PBE0 run on monoclinic InGaZnO4 (IGZO) [P2/m], complex formed by an aluminum substitutional on zinc and interstitial hydrogen, an ordered alloy (remark: at or just beyond a band edge in HSE06) finished: (2+/0) charge transition level above the VBM = 3.52 eV, (2+/0) charge transition level below the CBM = 0.16 eV